* Si(100)-(2×1):Cl with one Cl on each dimer atom, etch step (*Ge)SiCl3 + *Ge-Cl → *Ge-*Ge + SiCl4(g) (SiCl4 leaving, with a neighbour's Cl; once the site has reacted with 2 Cl2; Ge in place of three of the site's Si neighbours), A = 1.18 nm² per surface cell: transition-state theory on r2SCAN+rVV10 (remark: this method missed its lab check on barriers; includes the strain of a crowded layer) log10 of the rate constant of crossing the barrier in s⁻¹ (25 °C) 6.4, log10 of the rate constant of crossing the barrier in s⁻¹ (250 °C) 9.3, log10 of the rate constant of crossing the barrier in s⁻¹ (600 °C) 10.8